Computed values

Crystal  Space group  Case  Theory  Barrier for electrons from CdTe by DD-RSH-CAM [eV]  Barrier for holes from CdTe by DD-RSH-CAM [eV]  Limiting barrier from CdTe by DD-RSH-CAM [eV]
tetragonal BaO2  I4/mmm  (001) surface, against: CdTe  band alignment in DD-RSH-CAM (as a correction to r2SCAN+rVV10)  2.94  0.75  0.75